{"compound": "amorphous HfO2 with 6.7 OH per nm²", "system": "reaction [C6H6N]* + HfCpCl3 → Cl* + [C6H6N]Hf(C5H5)Cl2 (HfCpCl3 = trichloro(cyclopentadienyl)hafnium) at a full inhibitor layer of aniline (bound by aniline + OH* → C6H6N* + H2O; 4.2 per nm²), less one molecule per cell,, 1.19 nm² cell", "method": "rev-vdW-DF2//r2SCAN+rVV10", "remark": "not checked against measurements; from a constrained structure, not a true saddle; one patch of a glass that a learned potential made", "transition-state energy (relative to the separated reactants) [eV]": 0.31, "activation barrier (from the adsorbed state) [eV]": 0.94}
{"compound": "bare TiN(100)", "system": "reaction [C5H7O2]* + Mo(cht)(CO)3 → [C5H7O2]Mo(cht)(CO)2* + CO (Mo(cht)(CO)3 = tricarbonyl(cycloheptatriene)molybdenum) at a full inhibitor layer of acetylacetone (enol) (bound by Hacac → C5H7O2* + ½ H2; 3.4 per nm²), 1.78 nm² cell", "method": "r2SCAN+rVV10", "remark": "not checked against measurements; from a constrained structure, not a true saddle; its electronic state is in doubt", "activation barrier (from the adsorbed state) [eV]": 5.23}
{"compound": "OH-terminated amorphous SiO2 (4.1 OH nm⁻²)", "system": "reaction O-H* + Ru(acac)2(CO)2 → O-Ru(acac)(CO)2* + Hacac (Ru(acac)2(CO)2 = bis(acetylacetonato)dicarbonylruthenium) at a full inhibitor layer of bis(dimethylamino)dimethylsilane (bound by SiMe2(NMe2)2 + H* → SiC4H12N* + C2H7N; 2.1 per nm²), 1.45 nm² cell", "method": "optB88-vdW//r2SCAN+rVV10", "remark": "not checked against measurements; one patch of a glass that a learned potential made; the slab has a lower form; the top may be a constrained point on the way into the layer", "transition-state energy (relative to the separated reactants) [eV]": 0.90, "shift of the transition-state energy by the inhibitor (inhibited less uninhibited surface, each at its best site) [eV]": 1.42}
{"compound": "Ru(10-10) (clean surface)", "system": "inhibitor layer of butanethiol (bound by BuSH → C4H9S* + ½ H2), 0.92 nm² cell, 1.1 molecules per nm²", "method": "r2SCAN+rVV10", "remark": "its electronic state is in doubt", "fraction of the surface covered by the molecules' van der Waals spheres": 0.37, "diameter of the widest opening [Å]": 5.9, "mean height of the molecules' top atoms above the surface [Å]": 3.9}